Calculated properties

| compound | symmetry | theory | calculated band gap [eV] |
|---|---|---|---|
| YSbS$_{4}$ | No. 10 | HSE06+D3(BJ) | 0.51 |
| ZrNb$_{2}$CN$_{2}$ | No. 44 | PBEsol | 0.00 |